Computed values

Task: estimate the DFT-r2SCAN result for tetragonal CsTi6Ru8Os8Al8As2 in P4/mmm.
Answer: flatness of the Wulff construction 7.08 and formation energy ΔEf for a 5 nm crystallite -0.459 eV atom⁻¹